formula & symmetry & system & method & remark & result \\
\hline
Rh$_3$Ru & No. 139 & - & r²SCAN & - & density of states within about 0.2 eV of the Fermi level 1.125 states/eV per atom \\
WTl$_2$Cl$_4$Br$_2$ & No. 12 & - & rev-vdW-DF2 & - & density of states within about 0.2 eV of the Fermi level 1.083 states/eV per atom \\
Au$_4$Rh & - & (101) surface slab, around 10 Å thick, {531} surface in the parent cubic setting, substitutional Cu on the outermost Au sites & r²SCAN & doubtful & density of states within about 0.2 eV of the Fermi level 0.710 states/eV per atom \\
TiNiCuAl & F-43m & (110) surface, 8.3 Å film & HSE & - & density of states within about 0.2 eV of the Fermi level 0.358 states/eV per atom \\
Al$_3$Co$_2$RhHf$_3$ & No. 189 & (10$\bar{1}$0)-oriented surface, t$_{film}$ = 17.8 Å & MGGAC & - & density of states within about 0.2 eV of the Fermi level 0.647 states/eV per atom \\
ordered Ta$_{0.2}$Nb$_{0.8}$ & No. 87 & (001)-oriented surface, t$_{film}$ = 8.2 Å & HSE & - & density of states within about 0.2 eV of the Fermi level 0.659 states/eV per atom \\
Co$_3$Ti$_2$Y & No. 123 & (110)-oriented surface, t$_{film}$ = 8.4 Å & r²SCAN+rVV10 & - & density of states within about 0.2 eV of the Fermi level 0.918 states/eV per atom \\
AgKF$_5$ & - & (100) surface slab, ~13 Å thick, indexed on the ordered crystal's axes, outermost F replaced by Cl & HSE & - & density of states within about 0.2 eV of the Fermi level 0.074 states/eV per atom \\
Nb$_7$Ti & No. 139 & - & r²SCAN & - & density of states within about 0.2 eV of the Fermi level 1.562 states/eV per atom \\
Fe$_3$Cr$_5$ & No. 65 & (010)-oriented surface, t$_{film}$ = 9.9 Å & GGA-PBEsol & doubtful & density of states within about 0.2 eV of the Fermi level 0.942 states/eV per atom; spin polarisation near the Fermi level 5.32 %; largest spin moment on one atom 2.620 μB \\
Al$_{12}$Cr & No. 204 & (001)-oriented surface, t$_{film}$ = 3.7 Å & DFT-LDA & - & density of states within about 0.2 eV of the Fermi level 0.659 states/eV per atom; spin polarisation near the Fermi level -27.36 %; largest spin moment on one atom 2.735 μB \\
RuY$_2$F$_2$ & No. 139 & (100)-oriented surface, t$_{film}$ = 5.2 Å & BEEF-vdW & - & density of states within about 0.2 eV of the Fermi level 0.849 states/eV per atom \\
Mo$_6$Ta$_5$Hf & No. 71 & (001)-oriented surface, t$_{film}$ = 13.6 Å & r²SCAN & - & density of states within about 0.2 eV of the Fermi level 0.869 states/eV per atom \\
L12 Rh$_3$Nb & - & (111)-oriented surface, t$_{film}$ = 8.9 Å & r²SCAN & - & density of states within about 0.2 eV of the Fermi level 1.006 states/eV per atom \\
ZnTi$_8$ & No. 139 & (001)-oriented surface, t$_{film}$ = 3.9 Å & BEEF-vdW & - & density of states within about 0.2 eV of the Fermi level 1.148 states/eV per atom \\
MoWGe$_2$Si$_2$ & No. 123 & (110)-oriented surface, t$_{film}$ = 6.9 Å & r²SCAN & - & density of states within about 0.2 eV of the Fermi level 0.695 states/eV per atom \\